Calculated properties

Crystal; Space group; Functional; Bulk modulus B [GPa]
hexagonal cesium beryllium arsenide CsBeAs; P63/mmc; PET-MAD-S 1.6 (machine-learned potential); 38